{"compound": "ordered Zn0.1Cd0.3Hg0.6S0.4Te0.6", "space_group": "#6", "method": "GGA-PBEsol", "energy of mixing from Cd2Hg3S2Te3 and Zn2Hg3S2Te3 in the R3m structure [meV/atom]": -8.059}